Simulation summary

| formula | symmetry | theory | density [g cm⁻³] | ΔE vs. competing phases [meV per atom] | E_coh [eV per atom] | Fermi-level density of states [per eV per atom] |
|---|---|---|---|---|---|---|
| MoRe3Os4 | P-6m2 | r2SCAN meta-GGA | 20.35 | 41 | 7.64 | 0.66 |